- AlAuAgCu in No. 216: r²SCAN Bader volume averaged over Cu sites 11.8 Å^3, Bader volume averaged over Ag sites 17.9 Å^3, Bader volume averaged over Au sites 23.0 Å^3, Bader volume averaged over Al sites 7.5 Å^3
- HgCuLi2F8 in No. 12: r²SCAN Bader volume averaged over Li sites 3.1 Å^3, Bader volume averaged over Cu sites 7.7 Å^3, Bader volume averaged over Hg sites 16.1 Å^3, Bader volume averaged over F sites 13.8 Å^3
- Co2ZrSc3 in No. 26: r²SCAN Bader volume averaged over Sc sites 12.5 Å^3, Bader volume averaged over Zr sites 17.8 Å^3, Bader volume averaged over Co sites 27.0 Å^3
- SmKSe2 in No. 166: r²SCAN+rVV10 Bader volume averaged over K sites 21.3 Å^3, Bader volume averaged over Sm sites 18.7 Å^3, Bader volume averaged over Se sites 39.2 Å^3